| compound | space group | case | method | optical reflectance for 589 nm light [%] | index of refraction at 589 nm | extinction coefficient κ (λ = 589 nm) | index of refraction at 193 nm | extinction coefficient κ (λ = 193 nm) |
|---|---|---|---|---|---|---|---|---|
| quaternary Heusler GaCoFeMn | - | 1/1 SL | LAK | 42.96 | 2.385 | 2.295 | 1.521 | 1.766 |
| Ni4Mn2NbTa | #129 | 2/2 SL | DFT (PBEsol) | 60.31 | 4.223 | 3.909 | 0.981 | 2.460 |